Q: What does GGA-PBEsol give for the band of the wag of PH2 bonded to Si (one mode per cell) at the reacting site after the step PH3(g) → PH2* + H* (at the two atoms of one dimer (bare Si and bare C)) on clean Si(001)-2×1 (2.4 nm² cell) (remark: not checked against measurements; the product may have lower forms)?
A: The IR band intensity per simulation cell (electric field along the surface normal) is 0.0 km/mol.

Q: What does rev-vdW-DF2 give for the band of the O-H stretch of hydrogen-bonded OH bonded to Si (one mode per cell) at the reacting site after the step O-H* + O-SiCl3* → (O)2SiCl2* + HCl (earlier: SiCl4 binds at O-H and loses Cl as HCl) on amorphous SiO2 with 4.1 OH per nm² (1.5 nm² cell) (remark: not checked against measurements; one small patch, and a learned potential made the glass; the product may have lower forms)?
A: The IR band intensity per simulation cell (electric field along the surface normal) is 5.4 km/mol.